AlS4SrV (P4/nbm, #125) was studied in r²SCAN, where its magnetic moment equals 0.29 μB/atom. ZnVO3 (C2/c) (spins alternating (001) planes) was studied in SOGGA, where its magnetic moment equals 0.00 μB/atom.